DFT results

CuLa2O6Pd (R-3), +3% biaxial strain in the (0001) plane by DFT (r2SCAN) => strain component in the direction normal to (0001) -2.851 %
AlGa4NP4 (R3m), -1.5% biaxial strain in the (0001) plane by hybrid DFT (HSE06) => strain component in the direction normal to (0001) 0.692 %
ordered SnS1.2Te0.8 (P3m1), +0.8% biaxial strain in the (0001) plane by r²SCAN+D3(BJ) => strain component in the direction normal to (0001) -0.803 %
Ga2InPAs2 (P3m1), -1.5% biaxial strain in the (0001) plane by hybrid DFT (HSE06) => strain component in the direction normal to (0001) 0.463 %
alpha-NiS (P63/mmc), -1.5% biaxial strain in the (0001) plane by DFT (r2SCAN) => strain component in the direction normal to (0001) 1.519 %
V2Re7 (P-3m1), -1.6% biaxial strain in the (0001) plane by DFT (r2SCAN) => strain component in the direction normal to (0001) 1.427 %
CePt2Zn3 (P6/mmm), -3% biaxial strain in the (0001) plane by DFT (PBEsol) => strain component in the direction normal to (0001) 2.924 %
AlB2-type chromium diboride, -1% biaxial strain in the (0001) plane by DFT (PBEsol) => strain component in the direction normal to (0001) 1.449 %
Ge3Hf5 (P63/mcm), -0.5% biaxial strain in the (0001) plane by DFT (r2SCAN) => strain component in the direction normal to (0001) 0.211 %
PbTe2Zn (R3m), +1% biaxial strain in the (0001) plane by HSE06+D3 => strain component in the direction normal to (0001) -0.922 %
CrF6Ni (R-3), -3% biaxial strain in the (0001) plane by hybrid DFT (HSE06) => strain component in the direction normal to (0001) 1.660 %
N5Nb2Ta2V (P-6m2), +1.5% biaxial strain in the (0001) plane by DFT (r2SCAN) => strain component in the direction normal to (0001) -0.480 %
AgBi2HgSr2 (P3m1), -0.75% biaxial strain in the (0001) plane by DFT (r2SCAN) => strain component in the direction normal to (0001) 0.731 %
Co2Fe5Pt (R3m), +4.5% biaxial strain in the (0001) plane by DFT (PBEsol) => strain component in the direction normal to (0001) -2.389 %
ordered GaTe0.375Se0.625 (P3m1), +3% biaxial strain in the (0001) plane by r²SCAN+D3(BJ) => strain component in the direction normal to (0001) -1.724 %
F4HLi5 (R-3m), +4.5% biaxial strain in the (0001) plane by hybrid DFT (HSE06) => strain component in the direction normal to (0001) -1.447 %
As4Cu2Sr3Zn2 (P-3m1), +2.4% biaxial strain in the (0001) plane by DFT (r2SCAN) => strain component in the direction normal to (0001) -1.389 %
Co2FeNi2 (R3m), +1.5% biaxial strain in the (0001) plane by DFT (PBEsol) => strain component in the direction normal to (0001) -0.825 %
PtS6Zr2 (P-31m), -1% biaxial strain in the (0001) plane by HSE06+D3 => strain component in the direction normal to (0001) 0.812 %
Cs2MoI3Br3 (P-3m1), +1% biaxial strain in the (0001) plane by DFT (r2SCAN) => strain component in the direction normal to (0001) -0.366 %
N3NbTaV (P3m1), +1.5% biaxial strain in the (0001) plane by DFT (r2SCAN) => strain component in the direction normal to (0001) -0.471 %
AlC3Cr2Ta2 (P63/mmc), -1% biaxial strain in the (0001) plane by DFT (PBEsol) => strain component in the direction normal to (0001) 0.727 %
Al4As4SZn (R3m), -3.6% biaxial strain in the (0001) plane by hybrid DFT (HSE06) => strain component in the direction normal to (0001) 1.953 %
BaNiF6 (barium hexafluoronickelate(IV)) (R-3m), +3% biaxial strain in the (0001) plane by hybrid DFT (HSE06) => strain component in the direction normal to (0001) -1.390 %